Calculated properties

Stillinger-Weber (force field) run on wurtzite CdS (P6_3mc), +2% uniaxial strain along [0001] finished: strain energy = 3.391 meV/atom, uniaxial stress (tension positive) = 2.190 GPa
r²SCAN run on zinc-blende BP (F-43m), +2% uniaxial strain along [110] finished: strain energy = 5.589 meV/atom, uniaxial stress (tension positive) = 7.545 GPa
PET-OMAD-S (machine-learned potential) run on NiCu2 (I4/mmm), -2.4% uniaxial strain along [110] finished: strain energy = 1.609 meV/atom, uniaxial stress (tension positive) = -1.869 GPa
BEEF-vdW run on AgCuGa2Te3S (Cm), +3% biaxial strain in the (001) plane finished: strain energy = 7.443 meV/atom, direction-averaged in-plane stress σip (positive for tension) = 1.388 GPa
GGA-PBEsol run on In2Al3P4Sb (R3m), +2% biaxial strain in the (11-20) plane finished: strain energy = 8.247 meV/atom, direction-averaged in-plane stress σip (positive for tension) = 2.709 GPa
GGA-PBEsol run on Rb2AsOF5 (I4mm), +0.5% biaxial strain in the (110) plane finished: strain energy = 0.075 meV/atom, direction-averaged in-plane stress σip (positive for tension) = 0.137 GPa
PET-MAD-S 1.6 (machine-learned potential) run on HfSnO4 (Cmmm), -2.25% biaxial strain in the (100) plane finished: strain energy = 22.57 meV/atom, direction-averaged in-plane stress σip (positive for tension) = -13.63 GPa
GGA-PBEsol run on BaTa2As2O11 (R-3m), -2.4% biaxial strain in the (11-20) plane finished: strain energy = 8.355 meV/atom, direction-averaged in-plane stress σip (positive for tension) = -3.706 GPa
BLYP run on Pd2In3 (P-3m1), +2.4% uniaxial strain along [0001] (remark: doubtful) finished: strain energy = 2.715 meV/atom
GGA-PBEsol run on MgSn5 (P-62m), +2.25% uniaxial strain along [0001] (remark: doubtful) finished: strain energy = 2.687 meV/atom
GGA-PBEsol run on orthorhombic CsPbBr3 (Pnma), +0.8% uniaxial strain along [010] finished: strain energy = 0.135 meV/atom, uniaxial stress (tension positive) = 0.149 GPa
CHGNet 0.3.0 (machine-learned potential) run on V2MoO8 (Cmm2), -1% uniaxial strain along [001] finished: strain energy = 0.241 meV/atom, uniaxial stress (tension positive) = -0.534 GPa
r2SCAN+D4 run on Ga5Al2As4Sb3 (R3m), -1% biaxial strain in the (10-10) plane finished: strain energy = 2.167 meV/atom, direction-averaged in-plane stress σip (positive for tension) = -1.406 GPa
MACE-MPA-0 (machine-learned potential) run on TiCrNiAl (F-43m), +2.4% uniaxial strain along [001] finished: strain energy = 3.055 meV/atom, uniaxial stress (tension positive) = 2.812 GPa
r²SCAN run on beta-Si3N4, +1% uniaxial strain along [0001] finished: strain energy = 1.678 meV/atom, uniaxial stress (tension positive) = 5.149 GPa
MEAM (force field) run on AuCd-type MoPt, +1% uniaxial strain along [001] finished: strain energy = 1.138 meV/atom, uniaxial stress (tension positive) = 2.393 GPa